Computed values

ordered Hf₀.₅Zr₁.₅Pd (P4mm, #99) was studied in r²SCAN, where its decomposition energy (negative if stable) equals 44 meV/atom and its DOS at the Fermi level equals 0.69 per eV per atom.